DFT results

[r2SCAN+rVV10] amorphous InGaZnO4 with 6.9 OH per nm², surface Ga atom (bonded to 4 O; 4.6 Å below the adsorbate-free surface's top heavy atom) beside the adsorbed product of the step O-H* + O-Mg(C5H5)* → (O)2Mg* + CpH (earlier: MgCp2 binds at O-H and loses Cp as CpH), coverage 0.86 per nm² (remark: one small patch, and a learned potential made the glass; the surface is metastable, as it has a lower form; the product may have lower forms): smallest bonded Ga–O distance = 1.85 Å, length of the longest gallium–oxygen bond = 1.99 Å